Simulation summary

We ran DFT (PBEsol) on CaTiO3 in the perovskite structure with 1 Nd and 1 Al substituting for Ca and Ti, respectively, per 8 f.u. (single SQS, zero stress, space group P1, pseudocubic axes with a ≤ b ≤ c) (remark: not checked against measurements; the perovskite cell's tilts and polarity may come from its cation order) and found that its mean bond angle at the anions that join octahedra is 154.8 degrees and its largest deviation of a cell angle from 90° is 0.8 degrees.